Crystal & Method & Remark & Result \\
\hline
one Ta atom on free-standing pristine monolayer 1H-WSe2, at 6% biaxial tension & r²SCAN+rVV10 & not checked against measurements; a trap on the path costs more to leave & barrier to pass through the sheet from where it lands 0.02 eV \\
1H-MoS2 monolayer (free-standing) with one upper-face S replaced by O, plus one P atom & HSE06-D3(BJ) on r²SCAN+rVV10 geometries & r2SCAN+rVV10 missed the one such barrier measured; bonds of the sheet break open; a trap on the path costs more to leave; the atom probably desorbs more easily than it passes; partly strain, at r2SCAN+rVV10's lattice constant & barrier to pass through the sheet from where it lands (from above) 3.45 eV; barrier to pass through the sheet from where it lands (from below) 2.94 eV \\
Sr single atom on free-standing 1L 1H-MoS2 with three S column vacancies about one ring & RPBE on r²SCAN+rVV10 geometries & not checked against measurements & barrier to pass through the sheet from where it lands 5.12 eV \\
Sb single atom on defective free-standing 1H-MoTe2 monolayer with one missing Mo atom & RPBE on r²SCAN+rVV10 geometries & not checked against measurements; a trap on the path costs more to leave; leaving the opening costs more & barrier to pass through the sheet from where it lands 1.08 eV \\
one Se atom on free-standing graphene with a divacancy rebuilt as three pentagons and three heptagons & rev-vdW-DF2 on r²SCAN+rVV10 geometries & r2SCAN+rVV10 missed the one such barrier measured; bonds of the sheet break open; the atom probably desorbs more easily than it passes; partly strain, at r2SCAN+rVV10's lattice constant & barrier to pass through the sheet from where it lands 4.80 eV \\
isolated Cr atom on suspended defect-free single-layer 2H-WSe2, strained 4% biaxially in tension & HSE06+rVV10 on r²SCAN+rVV10 geometries & not checked against measurements; the top is a crossing of two electronic states & barrier to pass through the sheet from where it lands 1.14 eV; barrier to pass through the sheet from its deepest site 0.80 eV \\
one Nb atom on free-standing monolayer h-BN with a 21.8° tilt boundary of pentagons and heptagons, with N-N bonds & RPBE on r²SCAN+rVV10 geometries & not checked against measurements; a trap on the path costs more to leave; from below, a trap on the path costs more to leave; the highest hop lies on one face, not in the crossing & barrier to pass through the sheet from where it lands (from above) 0.99 eV; barrier to pass through the sheet from where it lands (from below) 1.06 eV \\
isolated Re atom on defective free-standing ML 1H-MoTe2 (one V_Te, upper Te sublayer) & rev-vdW-DF2 on r²SCAN+rVV10 geometries & not checked against measurements; the top is a crossing of two electronic states; from below, a trap on the path costs more to leave; assumes that the spin changes freely; this method shows no barrier at that structure & barrier to pass through the sheet from where it lands (from below) -0.29 eV \\
one Fe atom on free-standing monolayer 1T-HfS2 with two S vacancies, one in each face and as close as they can be & rev-vdW-DF2 on r²SCAN+rVV10 geometries & not checked against measurements & barrier to pass through the sheet from where it lands 1.30 eV \\